Calculated properties

When AgZnGaS3 (Cm, #8) ((001) biaxial strain, ε = +1%) is calculated with PET-OMAD-S (machine-learned potential), the energy relative to the unstrained cell is 1.146 meV/atom and the mean in-plane stress, positive in tension is 0.894 GPa.
We ran MEAM (force field) on TiPt8 (I4/mmm, #139) (uniaxial [110] strain of -3%, laterally clamped) and found that its energy relative to the unstrained cell is 15.64 meV/atom and its uniaxial stress, positive in tension is -11.34 GPa.
When PtNi6Au (P4/mmm) (-1.5% biaxial strain in the (001) plane) is calculated with SevenNet-0 (machine-learned potential), the energy relative to the unstrained cell is 2.510 meV/atom and the mean in-plane stress, positive in tension is -2.239 GPa.
When alpha-molybdenum trioxide (Pnma, #62) ((100) biaxial strain, ε = -0.8%) is calculated with rev-vdW-DF2, the energy relative to the unstrained cell is 1.228 meV/atom and the mean in-plane stress, positive in tension is -1.917 GPa.
We ran GFN1-xTB (tight binding) on AlB4N5 (I-4m2, #119) ((100) biaxial strain, ε = -1.5%) and found that its energy relative to the unstrained cell is 7.376 meV/atom and its mean in-plane stress, positive in tension is -11.73 GPa.
When MgZnHg2Te4 (I-42m, #121) ((001) biaxial strain, ε = +2%) is calculated with GGA-PBEsol, the energy relative to the unstrained cell is 3.331 meV/atom and the mean in-plane stress, positive in tension is 0.817 GPa.
We ran PET-MAD-S 1.6+D3(BJ) (machine-learned potential) on Ca2AuO2I (R-3m, #166) ((10-10) biaxial strain, ε = +0.75%) and found that its energy relative to the unstrained cell is 0.769 meV/atom and its mean in-plane stress, positive in tension is 0.780 GPa.
When CN6O (Pnma) (+2.25% biaxial strain in the (001) plane) is calculated with rev-vdW-DF2 (remark: doubtful: the pseudopotential, basis or grid may have caused an error), the energy relative to the unstrained cell is 0.282 meV/atom and the mean in-plane stress, positive in tension is 0.456 GPa.